| crystal | symmetry | system | functional | remark | work function [eV] |
|---|---|---|---|---|---|
| SrMg2Pt | R3m | (11-20) surface, 6.9 Å film | DFT (r2SCAN) | - | 2.8 |
| rhombohedral ordered Ta₀.₅Nb₀.₅C | R3m | (112̄0) facet, slab thickness = 6.2 Å | hybrid DFT (HSE06) | - | 3.8 |
| BaCa₂Mg | - | (110) thin film, slab thickness of about 12 Å, surface indexed in the ordered cell | DFT-PBEsol | - | 2.7 |
| tetragonal FeNi | P4/nmm | (100) facet, slab thickness = 4.9 Å | DFT (r2SCAN) | - | 4.3 |
| MgAu8Al2 | C2/m | (100) surface, 13.8 Å film | DFT (r2SCAN) | - | 4.6 |
| tetragonal CSnTi₃ | P4/mbm | (100) facet, slab thickness = 5.9 Å | r²SCAN+SOC | - | 2.8 |
| monoclinic Mn₂Zn₅ | C2/c | (001) facet, slab thickness = 10.2 Å | hybrid DFT (HSE06) | not the ground state | 3.7 |
| AuIrTi | - | (100) thin film, thickness t ≈ 13 Å (ordered-cell indices), Ag substitution at the outermost Au sites | hybrid DFT (HSE06) | - | 4.5 |
| IrMnTaTi | - | (110) thin film, ≈9 Å thick, Ir → Co substitution at the outermost Ir sites | SCAN+rVV10 | doubtful | 4.4 |
| orthorhombic La₄SSbSe₂ | Imma | (110) facet, slab thickness = 9.1 Å | DFT (LDA) | - | 3.1 |
| tetragonal PtRuScSn | I4̄m2 | (100) facet, slab thickness = 6.4 Å | DFT-PBEsol | - | 4.1 |
| orthorhombic B₄Mn | Pnnm | (010) facet, slab thickness = 10.7 Å | mBEEF | doubtful | 5.9 |
| CsCl-type SmTl | - | (110) facet, slab thickness = 8.2 Å | DFT-PBEsol | doubtful: the cells may differ in a second way, such as a distortion that only some of them made, so their differences needn't come from the stated change | 3.4 |
| monoclinic Ag₂Ga₂Zn₃ | C2/m | (001) facet, slab thickness = 13.0 Å | DFT-PBEsol | - | 4.5 |
| Sc3IrRh2Sn3 | P-62m | (10-10) surface, 12.8 Å film | TM | - | 4.1 |
| orthorhombic AgPd₄ | Immm | (110) facet, slab thickness = 9.0 Å | rev-vdW-DF2 | - | 5.4 |